First-principles data

Q: What does PET-OMAD-S (machine-learned potential) give for HfZr2TiN4 (P2/m)?
A: The lowest zone-centre optic mode frequency (negative when imaginary) is 136.6 1/cm.